{"compound": "tetragonal Mg₃₀CoNbO₃₂", "space_group": "No. 123", "method": "r2SCAN+U", "mean Bader basin volume (Mg) [Å³]": 4.5, "mean Bader basin volume (Co) [Å³]": 10.9, "mean Bader basin volume (Nb) [Å³]": 11.7, "mean Bader basin volume (O) [Å³]": 14.0}
{"compound": "Ir4Zn3Ga", "space_group": "I4/mmm", "method": "r²SCAN", "electrons per atom (filled shells, Ga 4p)": 2.5, "band centre from the Fermi level (filled shells, Ga 4p) [eV]": -4.53}
{"compound": "trigonal CaBi₂O₆", "space_group": "No. 162", "method": "r²SCAN", "gap slope with pressure [meV/GPa]": 21.9, "calculated gap slope with log volume [eV]": -1.77, "calculated least direct gap slope with log volume [eV]": -0.87, "hydrostatic bulk modulus [GPa]": 80.7}
{"compound": "hexagonal HfZrCu₄Al₂", "space_group": "No. 187", "method": "r²SCAN", "quadrupole coupling size (Zr) [MHz]": 12.0, "highest NQR line (Zr) [MHz]": 3.61, "field gradient Vzz (Al) [×10²¹ V/m²]": 2.64, "field gradient's asymmetry (Al)": 0.00, "quadrupole coupling size (Al) [MHz]": 9.37, "highest NQR line (Al) [MHz]": 2.81}
{"compound": "tetragonal BaCuAs", "space_group": "No. 109", "method": "r2SCAN + spin-orbit coupling", "r2SCAN gap with the coupling [eV]": 0.25}
{"compound": "cubic Sc₃SnN", "space_group": "No. 221", "method": "r²SCAN", "shear modulus [GPa]": 83.1, "Young's modulus [GPa]": 201, "Poisson ratio": 0.21, "density [g/cm³]": 5.06, "hydrostatic bulk modulus [GPa]": 116, "universal anisotropy index": 0.00}
{"compound": "orthorhombic Pd₁₄AuAl", "space_group": "No. 38", "method": "r²SCAN", "mean Bader basin volume (Pd) [Å³]": 15.4, "mean Bader basin volume (Au) [Å³]": 17.9, "mean Bader basin volume (Al) [Å³]": 7.1}
{"compound": "tetragonal ScRuIn₅", "space_group": "No. 123", "method": "r²SCAN", "absorption of a small sphere in water (400 to 700 nm) [μm²/μm³]": 12, "absorption of a small sphere in water (700 to 1350 nm) [μm²/μm³]": 5.9}
{"compound": "tetragonal La₂ZnAl₇", "space_group": "No. 115", "method": "r²SCAN", "states at the Fermi level per eV per atom of its element (La 5d)": 0.77, "states at the Fermi level per eV per atom of its element (La 4f)": 0.18, "states at the Fermi level per eV per atom of its element (Zn 3d)": 0.016, "states at the Fermi level per eV per atom of its element (Al 3p)": 0.24}
{"compound": "LaFe4Si4", "space_group": "I4/m", "method": "r²SCAN", "largest spin moment within a sphere [μB]": 2.12, "best other order less best altermagnet [meV per magnetic atom]": -117}
{"compound": "monoclinic HfTi₃Nb₂", "space_group": "No. 12", "method": "r²SCAN", "volume [Å³/atom]": 18.4}
{"compound": "Zr6IrAs2", "space_group": "P-62m", "method": "r²SCAN", "unscreened plasma energy of free electrons [eV]": 3.39, "least unscreened plasma energy over polarisations [eV]": 2.46, "lowest plasmon [eV]": 18.26, "plasmonic quality −ε1/ε2 at 633 nm": 0.10, "sunlight absorbed by an opaque piece [%]": 42, "daylight through a 10 nm film [%]": 22}